Computed values

* Fe (Pmmm, orthorhombic): DFT-r2SCAN formation energy 0.07 eV/atom
* RuW₃Hf₂ (R-3m, rhombohedral): DFT-r2SCAN formation energy -0.21 eV/atom
* Na₂HI (Cmcm, orthorhombic): r2SCAN+rVV10 formation energy -0.84 eV/atom
* Li2SiTeSe2 (Cmc21): r2SCAN+rVV10 formation energy -0.87 eV/atom